Simulation summary

Q: What does PBE give for Ti2TaNbMo4 in P2/m ((1+1) SL)?
A: The average nearest-neighbor distance around Nb (CN = 14) is 2.959 Å and the average nearest-neighbor distance around Ta (CN = 14) is 2.958 Å.